Q: What does DFT-HSE06 give for Mo on the Sb site in BiSbTe3 [P2/m] (ordered alloy)?
A: The distance between Mo and its nearest neighbor Te in the 0 charge state is 2.84 Å and the distance of the Mo atom from the lattice site, charge 0 is 0.22 Å.